Simulation summary

rhombohedral (R3m) InGaZnO₄ in which 6.25% of the Ga is replaced by Ti ([Ti] = 7.7×10²⁰ cm⁻³), crystal with Ga and Zn in separate layers, periodic array of neutral dopants, at the undoped r2SCAN lattice, no spin-orbit coupling | TASK on r²SCAN geometries (remark: the same calculation in HSE06 missed its lab check; dopant states pin the Fermi level, so the carrier count is an estimate) | rise of the absorption edge (undoped host with as many electrons in rigid bands) 0.862 eV | optical effective mass (undoped host with as many electrons in rigid bands) 0.391 m_e | unscreened plasma energy (undoped host with as many electrons in rigid bands) 1.54 eV
R3m InGaZnO₄ with 11.1% of the In atoms replaced by Zr (1.4×10²¹ cm⁻³), crystal with Ga and Zn in separate layers, periodic array of neutral dopants, at the undoped r2SCAN lattice, no spin-orbit coupling | LAK on r²SCAN geometries (remark: the same calculation in HSE06 missed its lab check) | rise of the absorption edge (undoped host with as many electrons in rigid bands) 1.323 eV | optical effective mass (undoped host with as many electrons in rigid bands) 0.466 m_e | unscreened plasma energy (undoped host with as many electrons in rigid bands) 2.01 eV
InAs (F-43m) with Cd on 3.12% of the In sites (5.6×10²⁰ cm⁻³), periodic array of neutral dopants, at the undoped r2SCAN+rVV10 lattice, no spin-orbit coupling | LAK on r²SCAN geometries (remark: the same calculation in HSE06 missed its lab check) | rise of the absorption edge 0.336 eV | optical effective mass of the holes 0.494 m_e | unscreened plasma energy 1.25 eV
InAs (F-43m) with Si on 6.25% of the In sites (1.1×10²¹ cm⁻³), periodic array of neutral dopants, at the undoped r2SCAN+rVV10 lattice, no spin-orbit coupling | LAK on r²SCAN geometries (remark: the same calculation in HSE06 missed its lab check; the sampled k-points may miss some valleys) | rise of the absorption edge (undoped host with as many electrons in jellium) 1.411 eV | optical effective mass (undoped host with as many electrons in jellium) 0.270 m_e | unscreened plasma energy (undoped host with as many electrons in jellium) 2.38 eV